Computed values

With r2SCAN, we obtain for tetragonal Ga4YSr (100) [No. 119] (4.2 Å film) a work function of 3.33 eV. With PBEsol, we obtain for tetragonal NiCo2 (001) [No. 141] (5.2 Å film) (remark: doubtful) a magnetic moment of 1.46 μB per atom. Calculations on a neutral aluminum-on-titanium antisite (next to 8 Al, 1 Ta and 3 Ti) in orthorhombic Al6TaTi5 [No. 65] (36-atom cell, from the pure elements) with LDA (remark: doubtful: it includes the strain energy of another functional's geometry) yield a formation energy of 0.27 eV. With MACE-MPA-0 (machine-learned potential), we obtain for hexagonal Bi2Ca3Sb [No. 193] a lowest optical phonon at the zone centre (negative if imaginary) of 16.11 cm⁻¹. Calculations on tetragonal Mo4VSi3 (101) [No. 140] (10.7 Å film) with LDA (remark: doubtful: it includes the strain energy of another functional's geometry) yield a surface energy of 2.91 J/m². Calculations on a neutral V vacancy in V2WB6 [P6/mmm] (27-atom cell, from the pure elements) with OFR2 (remark: doubtful: it includes the strain energy of another functional's geometry) yield a formation energy of 1.09 eV. Calculations on a substitutional sulfur impurity at the nitrogen site in tetragonal NiBa3N2O [No. 123] (1 in 8) with PBEsol+U yield a net spin moment of the cell of 7.002 μB and a largest spin moment on one atom of 1.198 μB. Calculations on a substitutional bismuth impurity at the palladium site in cubic InPd3 [No. 221] (1 in 24) with r2SCAN+SOC (remark: doubtful: it includes the strain energy of another functional's geometry) yield a substitution energy of 0.10 eV. Calculations on tetragonal Ir4Mo11Cd [No. 141] (far pair) with PBEsol yield a density of states within about 0.4 eV of the Fermi level of 1.052 states/eV per atom. Calculations on Au3SnBiSb [Cmcm] with r2SCAN yield an elastic Debye temperature of 145.6 K. Calculations on the (010) surface of BaAg2VS4 [I222] (10.5 Å film) with HSE06 yield a spin polarisation near the Fermi level of 99.99 %. With MACE-MPA-0 (machine-learned potential), we obtain for a substitutional molybdenum impurity at the titanium site (site 1 of 3) in orthorhombic Ti5Si [No. 65] (1 in 30) (remark: doubtful: it relaxed to a cell whose proportions differ from the given one's by over 8%) a substitution energy of 0.16 eV. Calculations on a neutral Ga-on-Al antisite (next to 4 Al and 8 Cu) in Cu7GaAl4 [P-1] (24-atom cell, from the pure elements) with PBEsol yield a formation energy of 0.23 eV. With mBEEF, we obtain for rhombohedral Zn2Cd2S3Se (11-20) [No. 160] (10.0 Å film) a calculated band gap of 2.31 eV. With r2SCAN, we obtain for monoclinic BiCa2F (001) [No. 14] (6.9 Å film) a surface energy of 0.44 J/m². Calculations on tetragonal TiHf4C5 (100) [No. 87] (10.8 Å film) with r2SCAN yield a density of states within about 0.2 eV of the Fermi level of 0.177 states/eV per atom. Calculations on neutral carbon at an interstitial site in monoclinic Al7Ag5 [No. 6] (24-atom cell) with PBEsol yield a density of states within about 0.4 eV of the Fermi level of 0.300 states/eV per atom. With MACE-MPA-0+D3(BJ) (machine-learned potential), we obtain for monoclinic GeSbSe [No. 12] a shear modulus (Hill average) of 11.98 GPa, a Young's modulus (Hill average) of 32.09 GPa and a Poisson's ratio (Hill average) of 0.340. With r2SCAN-L, we obtain for hexagonal Al3Ir [No. 194] a volume of 15.3 Å³ per atom. With r2SCAN+rVV10, we obtain for a neutral Sr vacancy in Sr2MnTe2F2 [P-4m2] (28-atom cell, from the pure elements) a formation energy of 6.26 eV. Calculations on trigonal VInCsCl6 (11-20) [No. 149] (6.5 Å film) with LDA (remark: not the ground state; doubtful: it includes the strain energy of another functional's geometry) yield a surface energy of 0.31 J/m². With r2SCAN, we obtain for a neutral tin-on-indium antisite (site 1 of 2) in orthorhombic SnIn2Ba5 [No. 69] (32-atom cell, from the pure elements) a formation energy of -0.90 eV. With r2SCAN, we obtain for a substitutional cadmium impurity at the palladium site in cubic PdSe2 (1 in 8) a density of states within about 0.4 eV of the Fermi level of 0.522 states/eV per atom. Calculations on a substitutional titanium impurity at the tin site in δ-SnAu (12.5% Ti) with r2SCAN (remark: doubtful: the cells may be in different spin or electronic states, so their differences needn't come from the stated change) yield a mean distance from the doped site to its 6 nearest neighbours of 2.751 Å.